According to GGA-PBEsol, ordered SrHf$_{0.5}$Ti$_{0.5}$O$_{3}$ in No. 87 (biaxially strained by +3% in the (001) plane, cell otherwise fixed) has an E(ε) − E(0) of 24.41 meV atom⁻¹ and a ⟨σ$_{∥}$⟩ (tension positive) of 10.03 GPa.
At the PET-OMat-S (machine-learned potential) level, intermetallic Ni$_{3}$Au$_{3}$Sn$_{2}$ in No. 38 (remark: doubtful: it relaxed to a cell whose proportions differ from the given one's by over 8%; without LO-TO splitting) shows a highest Γ-point phonon frequency of 261 cm⁻¹.
At the MACE-MPA-0 (machine-learned potential) level, intermetallic CoFePtNi$_{9}$ in No. 99 shows a softest optical mode frequency at q = 0 (negative if unstable) of 92.24 cm⁻¹.
According to PBE+D3(BJ), Pt$_{3}$Se$_{4}$Te$_{2}$ in No. 164 has an average volume per atom of 21.2 Å^3/atom.